First-principles data

Calculations on tetragonal ThSbTe (P4/nmm) ((001) biaxial strain, ε = +1%) with r²SCAN yield a density of states within about 0.2 eV of the Fermi energy of 0.388 states/eV per atom, an energy relative to the unstrained structure of 2.024 meV per atom and a mean biaxial stress (tension positive) of 1.139 GPa.